Crystal, System, Theory, Remark, Result
clean TiN (100) facet, "MoO2Cl2 adsorbed on a full inhibitor layer of CF3COOH (bound by CF3COOH → C2O2F3* + ½ H2; 5.6 per nm²), less one molecule per cell,, 1.78 nm² cell", r2SCAN+rVV10, -, "shortest molybdenum–fluorine distance, from the molecule to an inhibitor 2.42 Å; shortest chlorine–titanium distance, from the molecule to the surface 2.56 Å; shortest oxygen–titanium distance, from the molecule to the surface 1.85 Å; precursor Mo height above the top non-hydrogen atom of the undisturbed layer -1.3 Å; net Bader charge of the adsorbed molecule -0.52 e"
amorphous Si3N4 with surface densities of 4.3 NH2 and 4.3 NH per nm², "MoO2Cl2 adsorbed on a full inhibitor layer of CF3C2H4SH (bound by CF3C2H4SH + NH2* → C3H4SF3* + NH3; 3.4 per nm²), 1.16 nm² cell", r2SCAN+rVV10, one patch of a glass that a learned potential made; the slab has a lower form, "shortest molybdenum–fluorine distance, from the molecule to an inhibitor 3.05 Å; precursor Mo height above the top non-hydrogen atom of the undisturbed layer -0.3 Å; net Bader charge of the adsorbed molecule 0.02 e"